{"compound": "Pb₂OsO₅", "space_group": "Immm", "method": "r2SCAN", "per-atom electron population of the occupied O(2p) states": 4.9, "band center ε_2p − E_F of occupied O states [eV]": -4.07}